Simulation summary

At the r2SCAN with spin–orbit coupling level, electrons in V2MoO8 (C2/m) (remark: The undoped crystal's own electrons and holes change the coefficient by 10 μV/K or more up to 10¹⁹ per cm³ at 300 K, up to 10¹⁹ at 600 K and up to 10²⁰ at 900 K, and the second set's often at heavier doping and lower temperature too. Those values hang on the gap, and on giving electrons and holes the same relaxation time. r2SCAN usually makes a gap too narrow. HSE06 gives these bands a gap of 0.82 eV) shows a Seebeck coefficient at 900 K (doping 1e+18 per cm³) of -80 μV/K, a Seebeck coefficient at 900 K (doping 1e+19 per cm³) of -81 μV/K and a Seebeck coefficient at 900 K (doping 1e+20 per cm³) of -83 μV/K.
At the HSE06 with spin–orbit coupling level, electrons in Y2Cu2O2SeS (P4mm) shows a Seebeck coefficient at 900 K (doping 1e+18 per cm³) of -520 μV/K, a Seebeck coefficient at 900 K (doping 1e+19 per cm³) of -325 μV/K, a Seebeck coefficient at 900 K (doping 1e+20 per cm³) of -156 μV/K and a Seebeck coefficient at 900 K (doping 1e+21 per cm³) of -95 μV/K.
At the r2SCAN with spin–orbit coupling level, holes in C10H8CdN2O4S (No. 113) shows a Seebeck coefficient at 900 K (doping 1e+18 per cm³) of 738 μV/K, a Seebeck coefficient at 900 K (doping 1e+19 per cm³) of 540 μV/K, a Seebeck coefficient at 900 K (doping 1e+20 per cm³) of 342 μV/K and a Seebeck coefficient at 900 K (doping 1e+21 per cm³) of 148 μV/K.
According to HSE06 with spin–orbit coupling, holes in CdBaS2 (No. 62) has a Seebeck coefficient at 900 K (doping 1e+18 per cm³) of 726 μV/K, a Seebeck coefficient at 900 K (doping 1e+19 per cm³) of 528 μV/K, a Seebeck coefficient at 900 K (doping 1e+20 per cm³) of 330 μV/K and a Seebeck coefficient at 900 K (doping 1e+21 per cm³) of 133 μV/K.
According to r2SCAN with spin–orbit coupling, holes in Ag2ZnSiSe4 (I-4) has a Seebeck coefficient at 900 K (doping 1e+18 per cm³) of 783 μV/K, a Seebeck coefficient at 900 K (doping 1e+19 per cm³) of 588 μV/K, a Seebeck coefficient at 900 K (doping 1e+20 per cm³) of 390 μV/K and a Seebeck coefficient at 900 K (doping 1e+21 per cm³) of 193 μV/K.
According to r2SCAN with spin–orbit coupling, holes in Ca2SrAs2 (No. 164) has a Seebeck coefficient at 900 K (doping 1e+18 per cm³) of 735 μV/K, a Seebeck coefficient at 900 K (doping 1e+19 per cm³) of 537 μV/K, a Seebeck coefficient at 900 K (doping 1e+20 per cm³) of 344 μV/K and a Seebeck coefficient at 900 K (doping 1e+21 per cm³) of 178 μV/K.
According to HSE06 with spin–orbit coupling, electrons as charge carriers in BaZrAs2O8 (No. 12) has a Seebeck coefficient at 900 K (doping 1e+18 per cm³) of -665 μV/K, a Seebeck coefficient at 900 K (doping 1e+19 per cm³) of -466 μV/K, a Seebeck coefficient at 900 K (doping 1e+20 per cm³) of -269 μV/K and a Seebeck coefficient at 900 K (doping 1e+21 per cm³) of -86 μV/K.
According to HSE06 with spin–orbit coupling, holes in ZrC5H5Br3 (No. 2) has a Seebeck coefficient at 900 K (doping 1e+18 per cm³) of 722 μV/K, a Seebeck coefficient at 900 K (doping 1e+19 per cm³) of 523 μV/K, a Seebeck coefficient at 900 K (doping 1e+20 per cm³) of 325 μV/K and a Seebeck coefficient at 900 K (doping 1e+21 per cm³) of 130 μV/K.
At the HSE06 with spin–orbit coupling level, electrons as charge carriers in Sc2Te3 (No. 163) shows a Seebeck coefficient at 900 K (doping 1e+18 per cm³) of 191 μV/K, a Seebeck coefficient at 900 K (doping 1e+19 per cm³) of -132 μV/K, a Seebeck coefficient at 900 K (doping 1e+20 per cm³) of -330 μV/K and a Seebeck coefficient at 900 K (doping 1e+21 per cm³) of -140 μV/K.
At the HSE06 with spin–orbit coupling level, electrons as charge carriers in CuRb3O2 (No. 14) shows a Seebeck coefficient at 900 K (doping 1e+18 per cm³) of -593 μV/K, a Seebeck coefficient at 900 K (doping 1e+19 per cm³) of -396 μV/K, a Seebeck coefficient at 900 K (doping 1e+20 per cm³) of -206 μV/K and a Seebeck coefficient at 900 K (doping 1e+21 per cm³) of -49 μV/K.
According to HSE06 with spin–orbit coupling, electrons as charge carriers in Ru2CaAs2 (No. 139) has a Seebeck coefficient at 900 K (doping 1e+18 per cm³) of -2 μV/K, a Seebeck coefficient at 900 K (doping 1e+19 per cm³) of -2 μV/K, a Seebeck coefficient at 900 K (doping 1e+20 per cm³) of -2 μV/K and a Seebeck coefficient at 900 K (doping 1e+21 per cm³) of -2 μV/K.
At the HSE06 with spin–orbit coupling level, electrons as charge carriers in orthorhombic antiperovskite Ca3GeO (No. 62) shows a Seebeck coefficient at 900 K (doping 1e+18 per cm³) of -297 μV/K, a Seebeck coefficient at 900 K (doping 1e+19 per cm³) of -333 μV/K and a Seebeck coefficient at 900 K (doping 1e+20 per cm³) of -162 μV/K.
According to r2SCAN with spin–orbit coupling, electrons in Sb2Se3 (C2/m) (remark: The undoped crystal's own electrons and holes change the coefficient by 10 μV/K or more up to 10¹⁸ per cm³ at 600 K and up to 10¹⁹ at 900 K, and the second set's often at heavier doping and lower temperature too. Those values hang on the gap, and on giving electrons and holes the same relaxation time. r2SCAN usually makes a gap too narrow. HSE06 gives these bands a gap of 0.75 eV) has a Seebeck coefficient at 900 K (doping 1e+18 per cm³) of -238 μV/K, a Seebeck coefficient at 900 K (doping 1e+19 per cm³) of -359 μV/K, a Seebeck coefficient at 900 K (doping 1e+20 per cm³) of -231 μV/K and a Seebeck coefficient at 900 K (doping 1e+21 per cm³) of -70 μV/K.
At the r2SCAN with spin–orbit coupling level, holes in TbH3 (No. 165) (remark: The undoped crystal's own electrons and holes change the coefficient by 10 μV/K or more up to 10¹⁹ per cm³ at 300 K, up to 10¹⁹ at 600 K and up to 10²⁰ at 900 K, and the second set's often at heavier doping and lower temperature too. Those values hang on the gap, and on giving electrons and holes the same relaxation time. r2SCAN can close a real gap. In the DFT code and without spin-orbit coupling, HSE06 gives these bands a gap of 0.27 eV) shows a Seebeck coefficient at 900 K (doping 1e+18 per cm³) of 18 μV/K, a Seebeck coefficient at 900 K (doping 1e+19 per cm³) of 46 μV/K and a Seebeck coefficient at 900 K (doping 1e+20 per cm³) of 114 μV/K.
According to r2SCAN with spin–orbit coupling, holes in Be2MgS3 (No. 9) has a Seebeck coefficient at 900 K (doping 1e+18 per cm³) of 761 μV/K, a Seebeck coefficient at 900 K (doping 1e+19 per cm³) of 563 μV/K, a Seebeck coefficient at 900 K (doping 1e+20 per cm³) of 367 μV/K and a Seebeck coefficient at 900 K (doping 1e+21 per cm³) of 182 μV/K.
At the HSE06 with spin–orbit coupling level, holes in MgBi2S4 (No. 12) shows a Seebeck coefficient at 900 K (doping 1e+18 per cm³) of 725 μV/K, a Seebeck coefficient at 900 K (doping 1e+19 per cm³) of 527 μV/K, a Seebeck coefficient at 900 K (doping 1e+20 per cm³) of 330 μV/K and a Seebeck coefficient at 900 K (doping 1e+21 per cm³) of 148 μV/K.
According to HSE06 with spin–orbit coupling, electrons as charge carriers in TaYO4 (No. 14) has a Seebeck coefficient at 900 K (doping 1e+18 per cm³) of -658 μV/K, a Seebeck coefficient at 900 K (doping 1e+19 per cm³) of -460 μV/K, a Seebeck coefficient at 900 K (doping 1e+20 per cm³) of -263 μV/K and a Seebeck coefficient at 900 K (doping 1e+21 per cm³) of -81 μV/K.
At the HSE06 with spin–orbit coupling level, holes in Sc2CaO4 (No. 62) shows a Seebeck coefficient at 900 K (doping 1e+18 per cm³) of 786 μV/K, a Seebeck coefficient at 900 K (doping 1e+19 per cm³) of 587 μV/K, a Seebeck coefficient at 900 K (doping 1e+20 per cm³) of 390 μV/K and a Seebeck coefficient at 900 K (doping 1e+21 per cm³) of 202 μV/K.
According to HSE06 with spin–orbit coupling, electrons as charge carriers in ordered Cd0.25Zn0.75S (No. 215) has a Seebeck coefficient at 900 K (doping 1e+18 per cm³) of -430 μV/K, a Seebeck coefficient at 900 K (doping 1e+19 per cm³) of -238 μV/K and a Seebeck coefficient at 900 K (doping 1e+20 per cm³) of -87 μV/K.
According to HSE06 with spin–orbit coupling, electrons in MgSc2HfS6 (R3) has a Seebeck coefficient at 900 K (doping 1e+18 per cm³) of -787 μV/K, a Seebeck coefficient at 900 K (doping 1e+19 per cm³) of -589 μV/K, a Seebeck coefficient at 900 K (doping 1e+20 per cm³) of -392 μV/K and a Seebeck coefficient at 900 K (doping 1e+21 per cm³) of -201 μV/K.
According to r2SCAN with spin–orbit coupling, electrons in Bi2WO6 (Aea2) has a Seebeck coefficient at 900 K (doping 1e+18 per cm³) of -674 μV/K, a Seebeck coefficient at 900 K (doping 1e+19 per cm³) of -476 μV/K, a Seebeck coefficient at 900 K (doping 1e+20 per cm³) of -279 μV/K and a Seebeck coefficient at 900 K (doping 1e+21 per cm³) of -96 μV/K.
According to HSE06 with spin–orbit coupling, holes in Ti3SnO7 (P21/m) has a Seebeck coefficient at 900 K (doping 1e+18 per cm³) of 788 μV/K, a Seebeck coefficient at 900 K (doping 1e+19 per cm³) of 590 μV/K, a Seebeck coefficient at 900 K (doping 1e+20 per cm³) of 391 μV/K and a Seebeck coefficient at 900 K (doping 1e+21 per cm³) of 191 μV/K.
According to HSE06 with spin–orbit coupling, electrons as charge carriers in ordered Ba0.75Sr0.25O (No. 65) has a Seebeck coefficient at 900 K (doping 1e+18 per cm³) of -652 μV/K, a Seebeck coefficient at 900 K (doping 1e+19 per cm³) of -454 μV/K, a Seebeck coefficient at 900 K (doping 1e+20 per cm³) of -262 μV/K and a Seebeck coefficient at 900 K (doping 1e+21 per cm³) of -101 μV/K.
According to HSE06 with spin–orbit coupling, holes in BiSrS2F (No. 129) has a Seebeck coefficient at 900 K (doping 1e+18 per cm³) of 13 μV/K, a Seebeck coefficient at 900 K (doping 1e+19 per cm³) of 365 μV/K, a Seebeck coefficient at 900 K (doping 1e+20 per cm³) of 215 μV/K and a Seebeck coefficient at 900 K (doping 1e+21 per cm³) of 74 μV/K.